Q: What does PBEsol give for Li<sub>2</sub>TaNbO<sub>6</sub> (I4mm, #107) ((001) in-plane biaxial strain of +0.75%)?
A: The a is 5.562 Å, the lattice parameter c is 8.019 Å, the D<sub>calc</sub> is 5.137 g/cc, the average nearest-neighbour interatomic distance is 1.935 Å, the minimum first-shell distance around Li is 2.091 Å and the maximum distance from Li to its first-shell neighbors is 2.091 Å.

Task: estimate the PBE result for KBiZr2O6 (Pmm2) (at 10 GPa).
Answer: maximum distance from O to its first-shell neighbors 2.363 Å and ΔV/V -6.845 %

Q: What does LDA (VWN)+SOC give for V<sub>2</sub>MoRu (Fm-3m, #225)?
A: The theoretical bandgap energy is 0.00 eV.

Q: What does r2SCAN give for KYSn<sub>2</sub>O<sub>6</sub> (Amm2, #38) (relaxed from orthorhombic Amm2)?
A: The formation energy from the elements is -2.33 eV atom⁻¹.